ωB97X-D3(BJ) gives gaseous AlMeEt (name: ethyl(methyl)aluminium) a zero-point vibrational energy (ZPVE) of 2.707 eV. ωB97X-D3(BJ) predicts that gaseous Zr(NMe2)⁻ (triplet, anion of: (dimethylamido)zirconium) has a zero-point vibrational energy (ZPVE) of 2.178 eV. ωB97X-D3(BJ) gives gaseous OsO2Cl (name: chlorodioxoosmium) a zero-point vibrational energy (ZPVE) of 0.199 eV. ωB97X-D3(BJ) predicts that gaseous Nb(NH2) (name: amidoniobium) has a zero-point vibrational energy (ZPVE) of 0.646 eV. ωB97X-D3(BJ) gives gaseous NiCp(allyl)⁻ (doublet, anion of: (allyl)(cyclopentadienyl)nickel) a zero-point vibrational energy (ZPVE) of 4.077 eV. ωB97X-D3(BJ) predicts that gaseous CoCl2(NMe3) (name: dichloro(trimethylamine)cobalt) has a zero-point vibrational energy (ZPVE) of 3.441 eV. ωB97X-D3(BJ) gives gaseous Ir(EtCp)(CO)⁻ (doublet, anion of: carbonyl(ethylcyclopentadienyl)iridium) a zero-point vibrational energy (ZPVE) of 4.012 eV. ωB97X-D3(BJ) predicts that gaseous CHCl (name: chloromethylene) (remark: a ground state's spin is unsure) has a zero-point vibrational energy (ZPVE) of 0.306 eV. ωB97X-D3(BJ) predicts that gaseous Mo(C6H6)2⁺ (doublet, cation of: bis(benzene)molybdenum) has a zero-point vibrational energy (ZPVE) of 5.654 eV. ωB97X-D3(BJ) gives gaseous Zn(OH)2⁻ (doublet, anion of: dihydroxozinc) a zero-point vibrational energy (ZPVE) of 0.669 eV, a lowest harmonic frequency of 121 cm-1 and a highest harmonic frequency of 3886 cm-1. ωB97X-D3(BJ) gives gaseous HfF2(NH2) (name: amidodifluorohafnium) a zero-point vibrational energy (ZPVE) of 0.765 eV, a lowest harmonic frequency of 57 cm-1 and a highest harmonic frequency of 3653 cm-1. ωB97X-D3(BJ) gives gaseous HfH2⁻ (doublet, anion of: hafnium dihydride) a zero-point vibrational energy (ZPVE) of 0.194 eV. ωB97X-D3(BJ) gives gaseous W(PF3)2⁻ (doublet, anion of: bis(trifluorophosphine)tungsten) a zero-point vibrational energy (ZPVE) of 0.551 eV. ωB97X-D3(BJ) gives gaseous Co(CO)2(NO)(PH3)⁺ (doublet, cation of: dicarbonyl(nitrosyl)(phosphine)cobalt) a zero-point vibrational energy (ZPVE) of 1.365 eV. ωB97X-D3(BJ) predicts that gaseous Sn(OH)4⁻ (doublet, anion of: tetrahydroxotin) has a zero-point vibrational energy (ZPVE) of 1.422 eV. ωB97X-D3(BJ) predicts that gaseous MgCl(OH)⁻ (doublet, anion of: chloro(hydroxo)magnesium) has a zero-point vibrational energy (ZPVE) of 0.358 eV. ωB97X-D3(BJ) predicts that gaseous As(NMe2)2⁺ (singlet, cation of: bis(dimethylamido)arsenic) has a zero-point vibrational energy (ZPVE) of 4.569 eV. ωB97X-D3(BJ) gives gaseous SnMe3(CF3)⁻ (doublet, anion of: trimethyl(trifluoromethyl)tin) (remark: the ion is at best metastable) a zero-point vibrational energy (ZPVE) of 3.210 eV. ωB97X-D3(BJ) gives gaseous FeBr2(CO)4⁻ (doublet, anion of: dibromotetracarbonyliron) a zero-point vibrational energy (ZPVE) of 0.958 eV. ωB97X-D3(BJ) predicts that gaseous SiPhCl2⁺ (singlet, cation of: dichloro(phenyl)silicon) has a zero-point vibrational energy (ZPVE) of 2.629 eV. ωB97X-D3(BJ) predicts that gaseous ZrMe2⁻ (doublet, anion of: dimethylzirconium) has a zero-point vibrational energy (ZPVE) of 1.767 eV. ωB97X-D3(BJ) predicts that gaseous Me2SO2⁺ (doublet, cation of: dimethyl sulfone) has a zero-point vibrational energy (ZPVE) of 2.264 eV. ωB97X-D3(BJ) gives gaseous IrOCl2 (name: dichlorooxoiridium) a zero-point vibrational energy (ZPVE) of 0.148 eV. ωB97X-D3(BJ) gives gaseous Zn(nBu)⁺ (singlet, cation of: butylzinc) a zero-point vibrational energy (ZPVE) of 3.321 eV. ωB97X-D3(BJ) predicts that gaseous Mg(NEtMe)(OH) (name: (ethylmethylamido)(hydroxo)magnesium) has a zero-point vibrational energy (ZPVE) of 3.320 eV. ωB97X-D3(BJ) gives gaseous GaH2(OEt)⁺ (doublet, cation of: ethoxodihydridogallium) a zero-point vibrational energy (ZPVE) of 2.199 eV. ωB97X-D3(BJ) predicts that gaseous CoBr(CO)⁻ (doublet, anion of: bromo(carbonyl)cobalt) has a zero-point vibrational energy (ZPVE) of 0.241 eV, a lowest harmonic frequency of 78 cm-1 and a highest harmonic frequency of 1961 cm-1. ωB97X-D3(BJ) gives gaseous RuMeF⁻ (quartet, anion of: fluoro(methyl)ruthenium) (remark: a structure keeps a stray imaginary mode) a zero-point vibrational energy (ZPVE) of 0.942 eV and a highest harmonic frequency of 3057 cm-1. ωB97X-D3(BJ) predicts that gaseous SnH3Cl⁻ (doublet, anion of: chlorotrihydridotin) has a zero-point vibrational energy (ZPVE) of 0.500 eV, a lowest harmonic frequency of 180 cm-1 and a highest harmonic frequency of 1810 cm-1. ωB97X-D3(BJ) predicts that gaseous AsH2(NHtBu) (name: (tert-butylamino)arsine) has a zero-point vibrational energy (ZPVE) of 4.241 eV. ωB97X-D3(BJ) predicts that gaseous RuS3⁻ (doublet, anion of: ruthenium trisulfide) has a zero-point vibrational energy (ZPVE) of 0.122 eV. ωB97X-D3(BJ) gives gaseous GeMeF3⁺ (doublet, cation of: trifluoro(methyl)germane) a zero-point vibrational energy (ZPVE) of 1.121 eV, a lowest harmonic frequency of 81 cm-1 and a highest harmonic frequency of 3213 cm-1.